| crystal | symmetry | system | functional | remark | result |
|---|---|---|---|---|---|
| Ag3SeF2 | Immm | - | GGA-PBEsol | - | lowest optical phonon at the zone centre (negative if imaginary) 12.43 cm⁻¹ |
| BaIrGe | P4/nmm | Si substitutional on Ge, 1 in 16 | r2SCAN+SOC | doubtful: it includes the strain energy of another functional's geometry | substitution energy -0.49 eV |